Simulation summary

crystal, system, theory, remark, result
underdense amorphous InGaZnO4 of density 5.24 g/cm³, "Zn atom (neighbours O at 1.99, 2.00 and 2.03 Å; H at 1.73 Å; nearest metal Zn at 2.73 Å; 1.73 Å from the defect) at an O vacancy with one H 2.3 Å away (charge +1; as H on metal; the missing O was bonded to 1 In, 1 Ga and 1 Zn; the metals nearest to the vacant site are In at 2.1 Å, Zn at 2.4 Å, Ga at 3.3 Å, In at 3.5 Å and Zn at 3.7 Å)", LAK on r²SCAN geometries, such values missed their lab check; a learned potential made the glass; includes a lasting rearrangement of the glass, quadrupole coupling C_Q of ⁶⁷Zn 14.3 MHz; field-gradient asymmetry η 0.86
amorphous Ga-Zn oxide (Ga:Zn = 1:2), "Zn atom (bonded to 4 O; 3.29 Å from the defect) at an O vacancy holding one H (charge +1; as H on metal; the missing O was bonded to 3 Ga; nearest metals Ga at 1.8 Å, Ga at 1.9 Å, Ga at 2.5 Å, Zn at 3.4 Å and Zn at 3.6 Å)", HSE06 on r²SCAN geometries, such values missed their lab check; a learned potential made the glass; includes a lasting rearrangement of the glass, quadrupole coupling C_Q of ⁶⁷Zn -17.2 MHz
a-In–Ga–Zn–O with cation ratio In:Ga:Zn = 1:1:4, "Zn atom (bonded to 4 O at 1.86 to 2.07 Å), non-defective cell, melt-quench realization 6", r²SCAN with semicore states, such values missed their lab check; a learned potential made the glass, quadrupole coupling C_Q of ⁶⁷Zn 24.1 MHz
amorphous In-Zn mixed oxide with a molar In-to-Zn ratio of 1:2, "Zn atom (bonded to 4 O at 1.92 to 2.10 Å), non-defective cell, melt-quench realization 7", r²SCAN with semicore states, "such values missed their lab check; a learned potential made the glass; the sign means little, as η is near 1", quadrupole coupling C_Q of ⁶⁷Zn -20.4 MHz
amorphous In-Zn mixed oxide with a molar In-to-Zn ratio of 1:5, "Zn atom (bonded to 4 O; 3.31 Å from the defect) at an O vacancy holding one H (charge -1; as H on metal; the missing O was bonded to 1 In and 3 Zn; nearest metals Zn at 1.7 Å, Zn at 1.9 Å, In at 2.1 Å, Zn at 2.6 Å and Zn at 2.9 Å)", HSE06 on r²SCAN geometries, "such values missed their lab check; a learned potential made the glass; it may ionize in a larger cell; metals trap two of the electrons, and in HSE06 such forms are almost never as stable as charge +1", quadrupole coupling C_Q of ⁶⁷Zn -14.4 MHz
a-In–Ga–Zn–O with cation ratio In:Ga:Zn = 2:1:3, "Zn atom (bonded to 4 O; to 5 O without the defect; 3.58 Å from the defect) at interstitial H (charge +1; as a hydroxyl; nearest metals Zn at 2.4 Å, Ga at 2.4 Å, In at 2.4 Å, Zn at 2.6 Å and In at 2.7 Å)", HSE06 on r²SCAN geometries, such values missed their lab check; a learned potential made the glass; includes a lasting rearrangement of the glass, quadrupole coupling C_Q of ⁶⁷Zn 26.1 MHz
amorphous In-Zn mixed oxide with a molar In-to-Zn ratio of 1:3, "Zn atom (bonded to 4 O; 2.79 Å from the defect) at interstitial H (charge +1; as a hydroxyl; nearest metals Zn at 2.3 Å, Zn at 2.4 Å, Zn at 2.5 Å, Zn at 2.8 Å and In at 3.3 Å)", LAK on r²SCAN geometries, "such values missed their lab check; a learned potential made the glass; includes a lasting rearrangement of the glass; the sign means little, as η is near 1", quadrupole coupling C_Q of ⁶⁷Zn 25.5 MHz
a-In–Ga–Zn–O with cation ratio In:Ga:Zn = 1:3:6, "Zn atom (neighbours O at 1.91, 1.95 and 2.08 Å; H at 1.71 Å; nearest metal Zn at 2.58 Å; 1.71 Å from the defect) at an O vacancy holding two H (charge 0; as two H on metals; the missing O was bonded to 4 Zn; nearest metals Zn at 1.8 Å, Zn at 2.1 Å, Zn at 2.4 Å, Zn at 2.8 Å and Ga at 3.4 Å)", LAK on r²SCAN geometries, such values missed their lab check; a learned potential made the glass, quadrupole coupling C_Q of ⁶⁷Zn -21.8 MHz; field-gradient asymmetry η 0.59
amorphous In-Zn mixed oxide with a molar In-to-Zn ratio of 2:1, "Zn atom (bonded to 4 O; 2.61 Å from the defect) at interstitial H (charge -1; as a hydroxyl; nearest metals In at 2.4 Å, In at 2.5 Å, Zn at 2.6 Å, In at 2.7 Å and In at 2.8 Å)", LAK on r²SCAN geometries, "such values missed their lab check; a learned potential made the glass; it may ionize in a larger cell; metals trap two of the electrons, and in HSE06 such forms are almost never as stable as charge +1; includes a lasting rearrangement of the glass", quadrupole coupling C_Q of ⁶⁷Zn 26.2 MHz
amorphous In-Ga-Zn oxide (In:Ga:Zn = 2:1:2), "Zn atom (bonded to 4 O at 1.91 to 2.00 Å) (the higher in coupling of 2 such), defect-free, quenched sample 5", LAK on r²SCAN geometries, such values missed their lab check; a learned potential made the glass, quadrupole coupling C_Q of ⁶⁷Zn -18.4 MHz
amorphous In-Ga-Zn oxide (In:Ga:Zn = 2:3:1), "Zn atom (bonded to 5 O; 3.49 Å from the defect) at interstitial H (charge -1; as a hydroxyl; nearest metals Ga at 2.6 Å, Ga at 2.6 Å, Ga at 2.8 Å, Ga at 3.4 Å and Zn at 3.4 Å)", r2SCAN meta-GGA, "such values missed their lab check; a learned potential made the glass; it may ionize in a larger cell; metals trap two of the electrons, and in HSE06 such forms are almost never as stable as charge +1", quadrupole coupling C_Q of ⁶⁷Zn 23.6 MHz; field-gradient asymmetry η 0.50
amorphous Ga-Zn mixed oxide with a molar Ga-to-Zn ratio of 2:1, "Zn atom (bonded to 4 O; 3.71 Å from the defect) at an O vacancy holding one H (charge -1; as H on metal; the missing O was bonded to 3 Ga; nearest metals Ga at 1.2 Å, Ga at 1.8 Å, Ga at 2.8 Å, Ga at 2.9 Å and Zn at 3.5 Å)", r2SCAN meta-GGA, "such values missed their lab check; a learned potential made the glass; metals trap two of the electrons; the sign means little, as η is near 1", quadrupole coupling C_Q of ⁶⁷Zn 27.3 MHz; field-gradient asymmetry η 0.99
amorphous Ga-Zn mixed oxide with a molar Ga-to-Zn ratio of 1:1, "Zn atom (bonded to 4 O; 3.36 Å from the defect) at an O vacancy (charge +2; the missing O was bonded to 3 Ga; nearest metals Ga at 1.8 Å, Ga at 1.8 Å, Ga at 2.3 Å, Zn at 3.3 Å and Zn at 3.4 Å)", LAK on r²SCAN geometries, such values missed their lab check; a learned potential made the glass; includes a lasting rearrangement of the glass, quadrupole coupling C_Q of ⁶⁷Zn 21.6 MHz
a-In–Ga–Zn–O with cation ratio In:Ga:Zn = 5:1:6, "Zn atom (bonded to 5 O; 3.85 Å from the defect) at interstitial H (charge +1; as a hydroxyl; nearest metals Zn at 2.4 Å, Zn at 2.4 Å, In at 2.6 Å, Ga at 2.7 Å and In at 2.9 Å)", r2SCAN meta-GGA, such values missed their lab check; a learned potential made the glass, quadrupole coupling C_Q of ⁶⁷Zn -21.6 MHz; field-gradient asymmetry η 0.80
a-In–Ga–Zn–O with cation ratio In:Ga:Zn = 1:3:2, "Zn atom (bonded to 4 O at 1.92 to 2.15 Å), non-defective cell, melt-quench realization 6", LAK on r²SCAN geometries, "such values missed their lab check; a learned potential made the glass; the sign means little, as η is near 1", quadrupole coupling C_Q of ⁶⁷Zn 24.1 MHz
a-In–Ga–Zn–O with cation ratio In:Ga:Zn = 2:1:1, "Zn atom (bonded to 4 O; 3.00 Å from the defect) at an O vacancy with one H 2.2 Å away (charge -1; as H on metal; the missing O was bonded to 1 In and 2 Ga; the metals nearest to the vacant site are Ga at 1.0 Å, Ga at 1.8 Å, In at 2.7 Å, In at 3.0 Å and Zn at 3.4 Å)", r2SCAN meta-GGA, "such values missed their lab check; a learned potential made the glass; metals trap two of the electrons, and in HSE06 such forms are almost never as stable as charge +1", quadrupole coupling C_Q of ⁶⁷Zn -13.6 MHz; field-gradient asymmetry η 0.39